First-principles data

crystal  space group  system  theory  remark  result
gaseous SnH3(SiH3)  -  name: trihydrido(silyl)tin  ωB97M-V//ωB97X-D3(BJ)  the ion is at best metastable  Sn 5p AO contribution to the excess-electron MO (optimized anion) 27 %; Si 3p AO contribution to the excess-electron MO (optimized anion) 24 %; H 1s AO contribution to the excess-electron MO (optimized anion) 21 %; Sn 5s AO contribution to the excess-electron MO (optimized anion) 14 %; Si 3s AO contribution to the excess-electron MO (optimized anion) 10 %; RMS radius of the excess-electron orbital in the relaxed anion 2.6 Å
amorphous InGaZnO4  -  Ga atom (bonded to 4 O; 3.82 Å from the defect) at an O vacancy (charge +2; the missing O was bonded to 3 In and 1 Ga; nearest metals In at 2.2 Å, Ga at 2.4 Å, In at 2.4 Å, In at 2.6 Å and Ga at 3.4 Å)  HSE06 on r2SCAN geometries  such values missed their lab check; a learned potential made the glass  quadrupole interaction constant C_Q of the ⁷¹Ga nucleus -24.9 MHz
wurtzite ZnO with Mg on 66.7% of the cation sites  -  (0001) film at -3% biaxial strain, one quasi-random Mg32Zn16O48 cell, uniform polarization reversal through the layered hexagonal structure  LDA  not checked against measurements  barrier height for polarization switching 207.3 meV per formula unit; ΔE(reversed − initial), same dopant site occupancy -0.3 meV per formula unit
isolated Ag adatom on H-passivated Si(111) with one H per top-layer Si atom  -  unreacted with the surface  HSE06+D3(BJ)//r2SCAN+rVV10  the same calculation in r2SCAN+rVV10 missed its lab check  binding energy relative to the free atom (positive = bound) 0.54 eV
SiO2 on Si3N4  -  O vacancy (charge +2; 1.4 Å into the amorphous SiO2 from the interface; nearest its centre are Si at 2.3 Å, N at 2.4 Å and O at 2.5 Å) in a stack  PBEsol on HSE06 geometries  atoms' shifts narrowly missed their lab check; one small model of the interface  defect-induced initial-state Si 2p binding-energy shift for one atom 3.2 Å from the defect center (2nd highest value among 3 site types at that distance) 0.99 eV; defect-induced Si 2p core-level binding energy shift (initial-state approximation, single atom at 3.2 Å from the defect centre, highest-valued of 3 groups there) 1.20 eV; initial-state O 1s binding energy shift due to the defect, for a single atom 3.3 Å from the defect centre 1.01 eV; initial-state Si 2p binding energy shift due to the defect, for a single atom 3.4 Å from the defect centre 1.12 eV; initial-state O 1s binding energy shift due to the defect, for a single atom 3.5 Å from the defect centre 2.02 eV
bare Ru(0001)  -  RuO4 adsorbed on a full inhibitor layer of bis(dimethylamino)dimethylsilane (bound by SiMe2(NMe2)2 → SiC6H17N2* + ½ H2; 1.9 per nm²), less one molecule per cell,, 1.57 nm² cell  transition-state theory on rev-vdW-DF2//r2SCAN+rVV10  not checked against measurements; with estimated vibrations  Arrhenius parameter Ea of molecular desorption at 250 °C 4.30 eV; log10 of the rate constant for non-dissociative desorption in s⁻¹ at 150 °C -33.6; log10 of the rate constant for non-dissociative desorption in s⁻¹ at 250 °C -23.7; log10 of the rate constant for non-dissociative desorption in s⁻¹ at 350 °C -17.1
clean TiN(100) slab  -  C atom (bonded to 3 H and C; one of 2 alike) of intact adsorbed acetylacetone (enol), coverage 0.86 per nm²  RPBE ΔSCF on r2SCAN+rVV10 geometries  its lab check passed, but had no case like this; the hole is probably overscreened in this small cell  C 1s core-level binding energy relative to EF (calibrated against one experimental peak) 285.29 eV
AlCTa₂  No. 194  Cu_C center  r2SCAN  not checked against measurements  E_sol(Cu), μ_Cu = E_bulk(Cu), μC = E(diamond) 5.13 eV
CH₃CH(CH₂)CH₃ ligand loss, Al(CH₃CH(CH₂)CH₃)F₂* → AlF₂* + CH₃CH(CH₂)CH₃*, on the Al/Co-terminated (110) face of CoAl  -  -  harmonic transition-state theory on RPBE//rev-vdW-DF2  an earlier saddle may be higher; no saddle was found on the path  base-10 logarithm of the forward reaction rate constant in s⁻¹ at 200 °C 9.3; base-10 logarithm of the forward reaction rate constant in s⁻¹ at 300 °C 10.1; base-10 logarithm of the forward reaction rate constant in s⁻¹ at 400 °C 10.6; common logarithm of the rate constant of the back reaction in s⁻¹ per site, at 300 °C and unit coverages 8.0; log10 of the fraction of gas-phase collisions with the surface that lead to reaction at 300 °C -2.1
2H-WS2  P63/mmc  Al on W's site  G0W0@r2SCAN + r2SCAN+rVV10 relaxation energies  a lower state may be missing; the carriers may be the host's own; not converged with the cell's size; not checked against measurements  (-1/-2) CTL above the VBM 0.93 eV
perovskite compound LaAlO₃  -  (110) film at +2% biaxial strain, space group C2/c  r2SCAN+rVV10  not checked against measurements  mean bond distance around La 2.660 Å; shortest nearest-neighbour bond length at La sites 2.515 Å; effective number of neighbours coordinating lanthanum 11.0; largest deviation of La from its ideal lattice site 0.00 Å; mean bond distance around Al 1.918 Å; shortest nearest-neighbour bond length at Al sites 1.904 Å
cleavage of the Ta–O bond by aqueous Cl⁻ in the TaO(OH)₂-OTaO(OH)₂ cluster model of Ta₂O₅  -  3 further explicit waters, etchant at 1 mol/L, a path on which the metal first binds the new group  ωB97M-V/C-PCM//B3LYP-D4  this method missed its lab check; includes the metal's uptake of water; the metal may hold too few waters; forms with a further bridge, which can be much lower, were left out  ΔG of the reactant complex vs. separated reactants (25 °C) -117.8 kJ mol⁻¹; Gibbs free energy of the first transition state (Ta-Cl bond formation) relative to the separated reactants at 25 °C -91.2 kJ mol⁻¹; ΔG(separated reactants → intermediate) at 25 °C, with the bond still intact and a new ligand other than water on the metal -107.7 kJ mol⁻¹; free energy of the second transition state (Ta–O bond breaking) relative to the isolated reactants at 25 °C -51.9 kJ mol⁻¹; Gibbs energy ΔG of the post-reactive complex relative to the reactants at infinite separation (25 °C) -64.5 kJ mol⁻¹